DFT results

Q: What does RPBE ΔSCF on r2SCAN+rVV10 geometries give for a surface Pt atom (bonded to H and 9 Pt; 0.1 Å above the adsorbate-free surface's top heavy atom) beside reacted SiH2I2 (split into SiH (on Pt), H (on Pt) and 2 × I (on Pt)) on pristine platinum (111) substrate (coverage 0.94 per nm²) (remark: its lab check passed, but had no case like this; other products may be lower)?
A: The Pt 4f7/2 core-level binding energy relative to E$_{F}$ (calibrated against one experimental peak) is 70.97 eV and the Pt 4f7/2 BE shift from the substrate signal is -0.09 eV.